Simulation summary

a shorted capacitor of tetragonal (P42/nmc) ZrO2 (100) between Mo(110) electrodes, 8 cation planes thick, clamped to the polar phase's lattice, pseudocubic indices, fourfold axis in the plane along the polar phase's long axis, bcc Mo strained to fit the film, abrupt single-domain model, planes counted from an interface, mean of both sides
functional: r²SCAN+rVV10
remark: not checked against measurements
layer-projected DOS at the Fermi energy, cation layer 1: 0.175 per eV per cation
layer-projected DOS at the Fermi energy, cation layer 2: 0.0115 per eV per cation
layer-projected DOS at the Fermi energy, cation layer 3: 0.000745 per eV per cation
layer-projected DOS at the Fermi energy, cation layer 4: 7.5e-05 per eV per cation